1. VMo2Si6 (Fmmm): DFT-PBE electronic density of states near the Fermi level (within about 0.2 eV) 0.353 states/eV per atom
2. FeCoNi2 (R3m): DFT-PBEsol electronic density of states near the Fermi level (within about 0.2 eV) 1.203 states/eV per atom, spin polarization near the Fermi level -73.85 %, maximum spin magnetic moment on a single atom 2.751 Bohr magnetons
3. Ag3CuNi2Sn2 (P-4m2), (001)-plane biaxial strain: -0.8%: DFT-r2SCAN electronic density of states near the Fermi level (within about 0.2 eV) 0.408 states/eV per atom
4. LaFePtGe2 (I-4m2), +3% biaxial strain in (001), no Poisson relaxation: DFT-PBE electronic density of states near the Fermi level (within about 0.2 eV) 0.816 states/eV per atom, spin polarization near the Fermi level -37.66 %, maximum spin magnetic moment on a single atom 2.349 Bohr magnetons, elastic strain energy 21.52 meV atom⁻¹, ⟨σ_∥⟩ (tension positive) 5.851 GPa
5. CoNiCu (C2): AM05 electronic density of states near the Fermi level (within about 0.2 eV) 1.205 states/eV per atom, spin polarization near the Fermi level -72.71 %, maximum spin magnetic moment on a single atom 1.575 Bohr magnetons
6. zinc-blende indium bismuthide: DFT-PBEsol (remark: doubtful) electronic density of states near the Fermi level (within about 0.2 eV) 0.101 states/eV per atom
7. L21 Ni2MnGa: DFT-PBEsol electronic density of states near the Fermi level (within about 0.2 eV) 0.692 states/eV per atom, average v_F 4.182 10⁵ m/s, spin polarization near the Fermi level -31.88 %, maximum spin magnetic moment on a single atom 3.262 Bohr magnetons [experiment: ordered moment 3.86 μB (L2_1, for Mn)]
8. FeCo4Ni (P3m1), (0001)-plane biaxial strain: +0.5%: DFT-r2SCAN electronic density of states near the Fermi level (within about 0.2 eV) 0.653 states/eV per atom, spin polarization near the Fermi level -61.15 %, maximum spin magnetic moment on a single atom 2.715 Bohr magnetons
9. Ni2Ag3Al3 (P4mm): DFT-PBE electronic density of states near the Fermi level (within about 0.2 eV) 0.367 states/eV per atom
10. Cr2AlNbSe6 (R3): DFT-PBEsol electronic density of states near the Fermi level (within about 0.2 eV) 0.319 states/eV per atom, spin polarization near the Fermi level -52.19 %, maximum spin magnetic moment on a single atom 2.663 Bohr magnetons
11. SnPtS2Te2 (P2/m), (001)-plane biaxial strain: +0.75%: TPSS electronic density of states near the Fermi level (within about 0.2 eV) 0.210 states/eV per atom
12. nickel oxide (NiO), freestanding sheet, +2.4% in-plane uniaxial strain perpendicular to the shortest lattice vector: MS2 electronic density of states near the Fermi level (within about 0.2 eV) 0.451 states/eV per atom, spin polarization near the Fermi level -42.28 %, maximum spin magnetic moment on a single atom 1.164 Bohr magnetons